Computed values

When Th2NbB6C3 (P6/mmm) is calculated with r2SCAN meta-GGA, the shortest B–C distance is 1.52 Å, the shortest Nb–B distance is 2.50 Å and the shortest Th–C distance is 2.59 Å.

We ran r2SCAN meta-GGA on Ca2 Pt3 Y2 (R-3m, rhombohedral) and found that its shortest Y–Pt distance is 2.93 Å and its shortest Ca–Pt distance is 3.05 Å.

We ran r2SCAN meta-GGA on P1 Se3 Ti3 (I4132, cubic) and found that its shortest Ti–P distance is 2.43 Å and its shortest Ti–Se distance is 2.57 Å.

We ran r2SCAN+rVV10 on F12 P4 Pd1 (I-43m, cubic) and found that its shortest P–F distance is 1.56 Å and its shortest Pd–P distance is 2.25 Å.